Calculated properties

the gas-phase reaction HfCpCl3 → HfCl3 + Cp was studied in a collision-limit estimate on ωB97M(2)//PBE0-D3(BJ) with Lindemann falloff (remark: not checked against measurements), where its log10 of the upper limit to the rate constant in s⁻¹ at 300 °C in 100 Pa of N2 equals -21.8.
the gas-phase reaction NiCp(NO) → NiCp + NO was studied in a collision-limit estimate on CCSD(T)//PBE0-D3(BJ) with Lindemann falloff (remark: not checked against measurements; the program warned about an electronic state), where its log10 of the upper limit to the rate constant in s⁻¹ at 300 °C in 100 Pa of N2 equals -10.8.
the gas-phase reaction CH2CNCCH → CHCNC + CH2 was studied in a collision-limit estimate on ωB97M(2)//PBE0-D3(BJ) with Lindemann falloff (remark: not checked against measurements; the products need a change of spin), where its log10 of the upper limit to the rate constant in s⁻¹ at 300 °C in 100 Pa of N2 equals -18.3.